Simulation summary

- HfS3SeSn, two-dimensional (2D) nanosheet: SCAN (remark: doubtful: it includes the strain energy of another functional's geometry) ΔE_mix vs. isostructural 2D Sn2S3Se and 2D Hf2S3Se 56.91 meV atom⁻¹
- Hf3S6Se2Sn, two-dimensional (2D) nanosheet: MACE-MPA-0 (machine-learned potential) ΔE_mix vs. isostructural 2D Sn2S3Se and 2D Hf2S3Se 35.90 meV atom⁻¹